Formula, Symmetry, Case, experiment, Method, Remark, Result
BaSrV2O6, "P4/mmm, no. 123", -, -, r²SCAN, -, atomic volume 11.8 Å³/atom
MgAlSiBAs4, "I-4, no. 82", temperature: 300, -, Boltzmann equation in r2SCAN, -, orientationally averaged κ_lat at 300 K from r2SCAN 35.9 W/(m K); r2SCAN BTE phonon thermal conductivity κph in the direction of poorest heat conduction at 300 K 33.13 W/(m K); r2SCAN Boltzmann-transport lattice thermal conductivity anisotropy (highest/lowest direction) at 300 K 1.13; average phonon linewidth-to-frequency ratio at 300 K from the Boltzmann transport equation with r2SCAN 0.39 %; fraction of the phonon thermal conductivity carried by interband tunneling at 300 K (r2SCAN BTE) 0.18 %
(111) Ta2Nb4PtAl surface, "Pmmm, no. 47", -, -, r²SCAN, -, work function Φ 3.98 eV
Sc2RhIr, "Fm-3m, no. 225", -, -, r²SCAN, -, D_calc 9.66 g/cm³; energy relative to competing phases -6 meV per atom; cohesive energy (E_coh) 6.27 eV/atom; Fermi-level density of states 0.27 per eV per atom
BaInO, "P4/mmm, no. 123", -, -, "a learned potential, harmonic, on a structure that the potential relaxed and DFT didn't", -, "minimum optical mode frequency at Γ from a machine-learning force field (MLFF, imaginary modes negative) 26 1/cm; highest Γ-point phonon frequency without LO-TO splitting (machine-learning potential) 377 1/cm; lowest phonon frequency at cell-doubling wavevectors from a machine-learning potential (negative if imaginary) -10 1/cm; MLIP minimum phonon frequency ω_min (negative if imaginary, otherwise 0) -10 1/cm; highest phonon frequency from a machine-learned interatomic potential 415 1/cm"
Ti4MoC5, "I4/m, no. 87", -, -, GGA-PBEsol, -, D_calc 5.84 g/cm³; energy relative to competing phases 19 meV per atom; Fermi-level density of states 0.29 per eV per atom
tapiolite-(Mn) (MnTa2O6), -, -, -, derived from displacements and Berry phases for the dielectric response (r2SCAN+U), -, wavenumber of the lowest infrared-active vibration 110 1/cm
LuCu3O3, "Im-3, no. 204", -, -, r2SCANh, -, magnetic moment per atom 0.00 Bohr magnetons per atom
ScTi2B4C, R-3m, (01-18) surface, -, r²SCAN, -, E_surf 2.61 J/m²
YScSe2, "Fd-3m, no. 227", -, -, r²SCAN, -, formation energy per atom -1.90 eV/atom
Hg4Cd4PoTe7, "F-43m, no. 216", -, -, r2SCAN+rVV10, -, formation energy per atom -0.31 eV/atom
Li16Cu32GaGe3Si12, "I4mm, no. 107", -, -, r²SCAN, -, atomic volume 11.8 Å³/atom
(610) YIn11N12 surface, "Pmc21, no. 26", -, -, r2SCAN+rVV10, -, E_surf 1.61 J/m²
gray antimony (Sb), -, -, "Sb (amorphous, IV explosive): formation enthalpy 2.54 kcal/mol (298 K)", rev-vdW-DF2, -, formation energy per atom 0.00 eV/atom
ZnPt3O6, "Cmmm, no. 65", -, -, HSE, -, calculated band-gap energy 1.23 eV
ZnSi2O5, "Cccm, no. 66", -, -, r²SCAN, -, static dielectric constant 4.8
Sc3TaO7, "C2/m, no. 12", -, -, r²SCAN, -, D_calc 4.90 g/cm³; energy relative to competing phases 46 meV per atom; cohesive energy (E_coh) 7.24 eV/atom
MgTiO2F2, "Pc, no. 7", -, -, r2SCANh, -, static dielectric constant 17.4
elpasolite Cs2KFeF6, -, -, -, "r2SCAN, at 300 K with vibrations", -, r2SCAN volume at 300 K including vibrational effects 18.96 Å³/atom
TiTaVO6, I41md, -, -, r2SCAN+U, without scattering by spins, r2SCAN+U BTE mean phonon thermal conductivity at 300 K neglecting phonon-isotope scattering 3.55 W/(m K)
MgGa11Nb3O24, "Cm, no. 8", -, -, r²SCAN, without LO-TO splitting, highest phonon wavenumber at q = 0 (without LO–TO splitting) 828 1/cm
(111) Ca3Co4Ge4 surface, "I-43m, no. 217", -, -, r²SCAN, -, E_surf 1.38 J/m²
CaHf3Pt3CuSn3Sb, "R3m, no. 160", -, -, HSE, -, calculated minimum vertical gap between the valence and conduction bands 1.03 eV
CaPt3O6, "Immm, no. 71", -, -, r²SCAN, -, D_calc 10.57 g/cm³; energy relative to competing phases 139 meV per atom; cohesive energy (E_coh) 4.72 eV/atom